YScInN3 (space group P3m1); AM05; mean electron effective mass 0.47 m_e
ordered CsSnCl1.5Br1.5 (space group P-4m2); MACE-MPA-0 (machine-learned potential); formation energy -1.48 eV/atom
SnHfO4 (space group Cmmm); GGA-PBE; formation energy -2.59 eV/atom
trigonal Se (space group P3_221); PBEsol+D3(BJ); mean electron effective mass 0.08 m_e
PtSi5C5Sn (space group P3m1); GGA-PBE; density of states within about 0.4 eV of the Fermi level 0.110 states/eV per atom
KLaHf2O6 (space group P4/mmm); GGA-PBE; shear modulus (Hill average) 91.92 GPa; Young's modulus (Hill average) 232.7 GPa; elastic constant C11 318.8 GPa; elastic constant C12 67.48 GPa; elastic constant C13 92.44 GPa
PdAuSn4Sb4 (space group C222); GGA-PBEsol; longest distance from Au to its first shell of neighbours 2.903 Å
LiOsO3 (space group R-3c), -1.5% biaxial strain in the (0001) plane; GGA-PBEsol; density of states within about 0.2 eV of the Fermi level 0.552 states/eV per atom; energy relative to the unstrained cell 4.234 meV/atom; mean in-plane stress, positive in tension -4.455 GPa
Mg6ZnO7 (space group R-3m), -1.5% biaxial strain in the (10-10) plane; GGA-PBEsol; mean electron effective mass 0.44 m_e
NiAs-type NiTe; MACE-MPA-0 (machine-learned potential) (remark: without LO-TO splitting); highest zone-center phonon frequency 195 cm-1
ordered W0.25Mo0.75Te2 (space group Imm2), -1% biaxial strain in the (010) plane; rev-vdW-DF2; volume 25.0 Å³/atom
Fe2Co2PdNi (space group P4/mmm); MACE-MPA-0 (machine-learned potential); elastic constant C44 116.9 GPa
Ge2C3 (space group R3m), at 2 GPa; rVV10; lattice constant a 2.907 Å; lattice constant c 46.67 Å; density 5.288 g/cm³; mean distance to the nearest neighbour 1.800 Å; shortest distance from Ge to its first shell of neighbours 1.869 Å; longest distance from Ge to its first shell of neighbours 2.546 Å
TiCoPtAl (space group Pmmm), -2.4% biaxial strain in the (001) plane, other dimensions held; GGA-PBE; mean distance to the nearest neighbour 2.564 Å; shortest distance from Ti to its first shell of neighbours 2.564 Å; longest distance from Ti to its first shell of neighbours 2.863 Å
ordered PbZr0.5Ti0.5O3 (space group P4mm), +2.25% uniaxial strain along [110]; GGA-PBE; lattice constant a 5.728 Å; lattice constant c 4.358 Å; density 7.546 g/cm³; mean distance to the nearest neighbour 2.050 Å; shortest distance from Zr to its first shell of neighbours 1.975 Å; longest distance from Zr to its first shell of neighbours 2.136 Å
Ta2NbN3 (space group P-6m2); PET-OMat-S (machine-learned potential); shear modulus (Hill average) 179.3 GPa; Young's modulus (Hill average) 452.6 GPa; energy relative to the P63/mmc order 3.334 meV/atom